DFT results

| Formula | Space group | Theory | Cell volume per atom [Å³ per atom] |
|---|---|---|---|
| Hf<sub>3</sub>Te<sub>2</sub> | I4/mmm, tetragonal | r2SCAN+D3(BJ) | 24.6 |
| TaAg<sub>2</sub>Cu<sub>3</sub> | P4mm, tetragonal | LDA | 13.7 |
| Fr<sub>2</sub>CdTe<sub>2</sub> | Ibam, orthorhombic | r²SCAN | 48.3 |
| MgCd<sub>2</sub>STe<sub>2</sub> | Cm, monoclinic | r²SCAN | 31.0 |